Simulation summary

r2SCAN on r2SCAN+rVV10 geometries predicts that an antipolar Pbca Hf0.5Zr0.5O2 (010) slab in vacuum (6 cation layers) (uncapped, strained +1.5% along both in-plane axes, Hf and Zr each occupying every other cation plane, face indexed on a 10.0 × 5.2 × 5.1 Å lattice) (remark: not checked against measurements; it may have no barrier to the lower form; only metastable) has a surface formation energy (mean of both faces, relative to the equally strained crystal) of 1.68 J/m2, an excess energy over the strain-free bulk monoclinic polymorph (P21/c) of 510.2 meV per cation and an absolute vacuum-level difference between the two surfaces of 0.04 eV. HSE06 ΔSCF on r2SCAN+rVV10 geometries gives a C atom (bonded to H, 2 C and Ru; one of 7 alike) of intact adsorbed Ru(EtCp)2 on a-HfO2 (6.7 F/nm²) (coverage = 0.84/nm2) (remark: its lab check passed, but had no case like this; one small patch, and a learned potential made the glass; the surface is metastable, as it has a lower form) a C 1s core-level binding energy (CLBE, from the surface's pre-adsorption vacuum level, aligned to one measured peak) of 290.15 eV. DFT (r2SCAN) predicts that a suspended 0.47 nm diameter [10-10]-oriented nanowire of Al3Ni2 (#164) (Al5Ni4 per period, 9 atoms in total) (remark: this method missed its lab check on elements' work functions; partly reconstructed from the ideal cut; magnetic here, unlike the bulk, perhaps spuriously) has a work function of 4.23 eV. HISS gives C substituting for O (CO) in magnesia (MgO) (#225) (net magnetization 2 μB (q = 0), 1 μB (q = -1)) (remark: this method missed its lab check) an acceptor ionization energy (0/-) of 4.47 eV and a charge-state transition level (0/-) under the CBM of 3.34 eV. a mean-field microkinetic model on optB88-vdW//rev-vdW-DF2 (worse than guessing on published processes) gives two-step (AB) thermal ALD of Ir on single-crystal Ir(111), A = Ir(CH2CHCH2)(CO)3, B = H2O (doses: 10 Pa for 2 s then 100 Pa for 10 s, with 5 s purges) (remark: this model missed its lab check; the model has no sink for the precursor's carbon, so any that stays limits growth; no sign that the precursor is stable; near this end, growth that counts as self-limited may still rise with the dose) an atomic layer deposition window, upper temperature (scanned 50–400 °C) of 250 °C. DFT (r2SCAN) gives C substituting for Al next to Ga substituting for Al (CAl–GaAl) in α-aluminum oxide (C1-symmetric defect with net charge +2) an interatomic distance d_C–O from the defect C, averaged over 3 adjacent O atoms of 1.297 Å and a total spin magnetic moment of 1 μB. PBEsol ΔSCF on r2SCAN+rVV10 geometries predicts that a C atom (bonded to 3 H and C) of intact adsorbed butanal on bare (110)-oriented tungsten surface (coverage = 0.88/nm2) (remark: its lab check passed, but had no case like this; the hole is probably overscreened in this small cell) has a BE(C 1s) relative to the Fermi edge with single-line experimental calibration of 285.02 eV. RPBE on r2SCAN geometries predicts that Ca on Al's site in NbAl3 (I4/mmm) (the lowest of the inequivalent sites) (remark: not checked against measurements) has a solution energy of Ca relative to bulk Ca and bulk Al of 2.49 eV. CCSD(T)//ωB97X-D3(BJ) predicts that the gas-phase dissociation ScCl2(OtBu) → ScCl(OtBu) + Cl (remark: not checked against measurements) has a bond strength (BDE, 0 K) of 5.32 eV. r2SCAN+rVV10 predicts that a parallel bilayer of GeI2 midway between AbC AbC and AbC BcA stacking (stacking sequence read from the bottom up, capital letters denote anions) (remark: not checked against measurements) has a total energy referenced to the AbC AbC stacking order of 16.84 meV per unit cell and an interlayer spacing d (between the facing atomic planes) of 3.579 Å. r2SCAN+rVV10 on rev-vdW-DF2 geometries predicts that an ordered monolayer of the phosphonic acid C11H25O4P (R-PO(OH)2 → RPO3H* + H*, R = 11-hydroxyundecyl, H* on a surface anion) on bare monoclinic ZrO2(-111) (remark: not checked against measurements; a small difference, which magnifies errors; at one density or more, a proton has passed between the heads, so the equation gives their average form; at one density or more, protons moved, so the layer isn't quite the equation's product) has an incremental reaction energy per added molecule (2.25 → 4.51 nm⁻², negative if exothermic) of -2.9 eV. LAK predicts that the N_O substitutional defect in the TiN(001)/m-HfO2(010)/TiN(001) heterostructure with 7.5 O/nm² in excess (in monoclinic HfO2, 4.5 Å from the outermost electrode layer at interface 1, site with 3 Hf nearest neighbours, areal density 9.4×10¹³ cm⁻²) (remark: one site in one model; not checked against measurements) has a defect formation energy for electrons exchanged with the electrode Fermi level, with respect to N2 and O2 molecules of 4.26 eV. hybrid DFT (HSE06) predicts that As substituting for Ga (AsGa) in cubic gallium(III) phosphide (most stable configuration of each charge state) (remark: the same atoms are lower as another defect; not checked against measurements) has a charge-state transition level (2+/+) referenced to the VBM of 0.78 eV, a pressure coefficient of ε(+2/+1) − E_V of 12 meV/GPa and a pressure coefficient of the depth of the (+2/+1) charge transition level below the conduction band edge of -32 meV/GPa. PBEsol on HSE06 geometries predicts that Ge substituting for Y (GeY) in cubic yttria (charge 0, spin 1/2, on the Y site with 6 O at a mean 2.28 Å, about C3 symmetry, nucleus: O with 1 Ge at 1.89 Å and 3 Y at 2.35 to 2.46 Å, 1.89 Å from the atom with the most spin, mean of 3 alike) (remark: this charge is never the stable one) has a ¹⁷O A_iso of -49.0 MHz, a uniaxial hyperfine constant b of the oxygen-17 nucleus (A∥ = a + 2b) of -12.6 MHz, a ¹⁷O NQCC of -4.64 MHz and a net unpaired spin inside the atomic Voronoi polyhedron of 0.086 electrons. harmonic transition-state theory on rev-vdW-DF2 predicts that the reaction HCOOH* → HCO* + OH* on Ru(0001) precovered with 1.3 cod per nm² (1.59 nm² cell, cod: 1,5-cyclooctadiene) (remark: this method missed its lab check on clean surfaces' barriers) has a log10 of the forward rate constant in s⁻¹ at 200 °C of 10.7, a log10 of the forward rate constant in s⁻¹ at 300 °C of 10.9, a log10 of the forward rate constant in s⁻¹ at 400 °C of 11.1 and a lg(k_rev/s⁻¹) at 300 °C, site-normalised, unit coverages of 6.3. r2SCAN on HSE06 geometries gives Al substituting for Si next to a C-on-Si antisite defect (AlSi–CSi) in 3C-silicon carbide (#216) (3C polytype, charge 0, spin 1/2, about Cs symmetry, nucleus: C with 1 C at 1.69 Å and 3 Si at 1.92 to 1.93 Å, 2.6 Å from the atom with the most spin) (remark: in a test radical the isotropic part was over 25% off the all-electron value) a ¹³C Fermi contact term a of 27.5 MHz and a dipolar part of the ¹³C hyperfine interaction, (A∥ − A_iso)/2 of 6.13 MHz. LAK on r2SCAN geometries predicts that an O atom (bonded to 1 In and 2 Ga at 1.87 to 2.26 Å) in amorphous In-Ga-Zn-O (In:Ga:Zn = 2:3:1) (non-defective cell, melt-quench realization 3) (remark: such values missed their lab check; a learned potential made the glass; the sign means little, as η is near 1) has an oxygen-17 quadrupolar coupling C_Q of -2.99 MHz. r2SCAN with HSE06 band edges gives Rh substituting for Ga (RhGa) in corundum-type gallium(III) oxide (optimal growth conditions for doping, Rh at 0 eV and Ga at -2.83 eV on a chemical-potential scale where the pure elements are 0) (remark: a lower state may be missing; the defect may not keep this charge in a larger cell; an unsure finite-size correction; not checked against measurements) a charge-state +4 formation energy (E_F at the VB maximum) of -2.68 eV. hybrid DFT (HSE06) predicts that Cr substituting for Ga (CrGa) in zinc-blende gallium(III) arsenide (charge -1, spin 2, about Cs symmetry, nucleus: As with 3 Ga at 2.41 to 2.44 Å and 1 Cr at 2.49 Å, 2.49 Å from the atom with the most spin, mean of 2 alike) has a C_Q(⁷⁵As) of -102 MHz, an asymmetry of the EFG tensor of 0.13, a net unpaired spin inside the atomic Voronoi polyhedron of -0.024 electrons, a s-orbital spin population in the atom's PAW sphere of -0.006 electrons, a site-projected net spin of p character (PAW sphere) of -0.042 electrons and a d-projected spin magnetization within the atom's PAW sphere of 0.007 electrons. DD-PBE0 on HSE06 geometries predicts that Si substituting for In next to Zn substituting for In (SiIn–ZnIn) in bixbyite indium(III) oxide (#206) (charge state +1, total spin 1/2, In sites with CN = 6 (avg. In–O 2.19 Å) and CN = 6 (avg. 2.19 Å), point group ≈ C1) (remark: a lower, rearranged state exists) has a total indium spin population of -0.02 electrons, a total oxygen spin population of 1.03 electrons, a total silicon spin population of -0.01 electrons and a total zinc spin population of 0.00 electrons. r2SCAN-D4//ωB97X-D3(BJ) predicts that the protonolysis reaction NbCl3I2(g) + HI(g) → NbCl2I3(g) + HCl(g) (remark: the same calculation in ωB97M-V missed its lab check on transition metals' reaction enthalpies) has a heat of reaction ΔH at 298 K of 8.5 kJ/mol. HSE06 (partly with r2SCAN force constants) + T-matrix and Boltzmann transport predicts that Co on Ga's site in wurtzite GaN (P63mc) (charge +2, no free-carrier scattering, 1e20 defects/cm³, averaged over directions) (remark: the same calculation in r2SCAN missed its lab check on dopants that give free carriers; the defect's scattering is probably a little low; the change in the bonds probably reaches beyond the atoms calculated; from a small supercell, whose images affect the defect strongly) has a LTC at 300 K with a 20 nm boundary MFP of 17.1 W/m-K, a LTC at 300 K with a 100 nm boundary MFP of 39.7 W/m-K and a LTC at 300 K with a 1000 nm boundary MFP of 85.0 W/m-K. optB86b-vdW on r2SCAN geometries gives platinum impurity atoms dissolved in iridium dioxide (IrO2) (#136) (chemical potentials bounded by the elemental phases or spontaneous vacancy formation, competing compounds not considered) (remark: not checked against measurements; this route is in doubt) a Q_int (equilibrium, Ir-rich, from the most stable site) of 5.44 eV and a Q_int (equilibrium, O-rich, from the most stable site) of 8.28 eV. r2SCAN+rVV10 predicts that Nd-doped antipolar orthorhombic Pbca HfO2 with 6.25% Nd on the cation sites and 1.56% charge-compensating O vacancies on the O sites (on a (111) polar-phase template at -2% epitaxial strain, in its own energetically favored orientation, one Hf30Nd2O63 quasirandom configuration) has an ECN(Nd) of 6.4, an average bond length of Nd of 2.319 Å, an ECN(Hf) of 6.7, an average bond length of Hf of 2.118 Å, an ECN(O) of 3.4 and an average bond length of O of 2.122 Å.